{"formula": "monoclinic HfO2", "sg": "P2_1/c, monoclinic", "case": "nearest-neighbor N_O–In_Hf pair, charge +1, at a 3-fold site of O, C1 symmetry", "xc": "PBEsol at r2SCAN's lattice", "N–O bond length at the defect [Å]": 1.394}